Computed values

Formula & Case & Method & Remark & Ionization potential [eV] \\
\hline
Ge2Bi3SbTe8 & 2D form, both in-plane lattice constants changed by -3% & DFT-PBE & - & 4.68 \\
ordered Sn0.5Ge0.5Se & 2D form, both in-plane lattice constants changed by +2.4% & LAK & doubtful & 5.15 \\
CdNi2Br6 & sheet, +2% uniaxial strain in its plane, at right angles to a shortest lattice vector, other dimensions held & DFT-PBEsol & - & 6.05 \\
BiSb3Se6 & 2D form, both in-plane lattice constants changed by +1.5% & HSE06@PBE & - & 5.80 \\
Ga3Te2Se & sheet, +3% biaxial strain in its plane & DFT (LDA) & doubtful & 5.42 \\
lithium aluminium chloride (LiAlCl4) & 2D form, keeping the LiGaCl4 lattice & DFT-PBE & - & 7.76 \\
InSe & sheet & PBE+D3(BJ) & - & 6.00 \\
ordered Hf0.5Ti0.5S2 & 2D form, both in-plane lattice constants changed by +3% & hybrid DFT (HSE06) & - & 6.89 \\
WO2 & sheet & revPBE & - & 6.25 \\
zinc(II) chloride (ZnCl2) & 2D form & SCAN & - & 8.17 \\
TiSSe & 2D form, keeping the ZrSSe lattice & DFT (LDA) & - & 6.16 \\
PbZnSe2 & sheet & PBE0@PBE & doubtful & 6.88 \\
Ba2SnGeS4 & sheet & DFT-PBE & doubtful & 2.72 \\
Mo2SeTe3 & sheet, +1% uniaxial strain in its plane, at right angles to a shortest lattice vector & optB88-vdW & doubtful & 5.07 \\
In2SeS & sheet & WC & doubtful & 5.56 \\
ordered WS1.5Se0.5 & 2D form & hybrid DFT (HSE06) & doubtful & 5.71 \\
chromic chloride (CrCl3) & 2D form, keeping the CrBr3 lattice & DFT-PBEsol & - & 6.63 \\
ordered Sn0.5Ge0.5Se2 & 2D form, both in-plane lattice constants changed by -1.2% & DFT-PBE & - & 5.69 \\
tungsten(IV) sulfide (WS2) & 2D form & HSE06@PBE & - & 5.96 \\
manganous bromide (MnBr2) & 2D form, keeping the MnCl2 lattice & DFT-PBE & - & 5.75 \\
Hf2ZrTiN4Br4 & 2D form, both in-plane lattice constants changed by +2.25% & DFT (r2SCAN) & doubtful & 6.83 \\
BiSbSe3 & 2D form, both in-plane lattice constants changed by +2.4% & DFT-PBE & - & 5.85 \\
InSb3Te6 & 2D form & DFT-PBEsol & doubtful & 4.92 \\
Bi2Te2S & 2D form & DFT-PBE & - & 5.46 \\
CoNiBr4 & 2D form, both in-plane lattice constants changed by +2.25% & LDA+U & - & 7.13 \\
BiSb5Se2Te7 & sheet & DFT (r2SCAN) & doubtful & 5.31 \\
Ga2SbAsSe3Te3 & sheet & DFT-PBEsol & doubtful & 5.33 \\
InSbS3 & 2D form, keeping the BiSbS3 lattice & rSCAN & doubtful & 6.61 \\
BiSbTe3 & 2D form & DFT-PBEsol & - & 5.10 \\
gallium monoselenide (GaSe) & 2D form & DFT (r2SCAN) & - & 6.05 \\
HfZrSe4 & sheet, +2% uniaxial strain along a shortest lattice vector & hybrid DFT (HSE06) & - & 5.90 \\
GST-124 (GeSb2Te4) & 2D form & RPBE & - & 4.68 \\